Simulation summary

Fm-3m platinum (111)/Pm-3m Ti3AlN (111) interface by r2SCAN+rVV10 -> work of separation W_sep 6.11 J/m², shortest nearest-neighbor distance across the interface 2.38 Å, work function difference (film minus the substrate) 1.22 eV
I4/mcm CuAl2(101) on Pnma TiB(101), fit 4 by r2SCAN+rVV10 -> work of separation W_sep 3.77 J/m², shortest nearest-neighbor distance across the interface 2.16 Å, work function difference (film minus the substrate) 1.40 eV
Fd-3m SrPd2 (100)/F-43m indium phosphide (110) interface by r2SCAN+rVV10 (remark: this method failed a lab check: work of separation) -> work of separation W_sep 1.69 J/m²
R-3m PtCoO2(01-12) on F-43m SiGe(110) by r2SCAN+rVV10 (remark: this method failed a lab check: work of separation) -> work of separation W_sep 2.05 J/m²
P-3m1 Co2AlSi2 (11-20)/Fm-3m magnesium oxide (100) interface, fit 2 by r2SCAN+rVV10 (remark: this method failed a lab check: work of separation) -> work of separation W_sep 0.686 J/m²
P2_12_12_1 KAs (010)/P6_3/mmc tungsten diselenide (0001) interface by r2SCAN+rVV10 -> work of separation W_sep 0.226 J/m², shortest nearest-neighbor distance across the interface 3.27 Å, interface dipole potential step ΔV -1.60 eV
indium (101) on top of N-ended ditantalum nitride (0001) by r2SCAN+rVV10 -> work of separation W_sep 1.18 J/m², work of adhesion (limited to the metal's work of cohesion) 1.03 J/m², contact angle 0 °, interfacial spacing d 2.10 Å
Pbcn ditungsten carbide (111)/P4/nmm Ba2OTe (001) interface by r2SCAN+rVV10 (remark: this method failed a lab check: work of separation) -> work of separation W_sep 1.18 J/m²
Fm-3m nickel (100)/P-42_1c Pd4Se (001) interface, fit 2 by r2SCAN+rVV10 -> work of separation W_sep 3.92 J/m², shortest nearest-neighbor distance across the interface 2.48 Å, work function difference (film minus the substrate) 0.419 eV
I4/mcm Nb5Ge3 (110)/F-43m aluminum antimonide (110) interface by r2SCAN+rVV10 (remark: this method failed a lab check: work of separation) -> work of separation W_sep 2.29 J/m²
Pbca zinc monoarsenide (001)/Cmc2_1 Gd3GaO6 (110) interface by r2SCAN+rVV10 -> work of separation W_sep 1.24 J/m², shortest nearest-neighbor distance across the interface 1.99 Å, interface dipole potential step ΔV 1.30 eV
P6_3/mmc manganese bismuth (10-11)/Im-3m tungsten (100) interface by r2SCAN+rVV10 -> work of separation W_sep 3.71 J/m², shortest nearest-neighbor distance across the interface 2.78 Å, work function difference (film minus the substrate) -0.00737 eV